Computed values

[r2SCAN+rVV10] TiCoSb(100) [F-43m]/Sr2In2O5(100) [Ima2]: shortest interatomic distance across the interface = 1.79 angstrom
[HSE] ZnSnP2(100) [I-42d]/ZnSnAs2(100) [I-42d] junction, coincidence cell 2 (remark: not checked against measurements): barrier height for holes going from the film to the substrate = -0.39 eV, barrier height for electrons going from the substrate to the film = 0.67 eV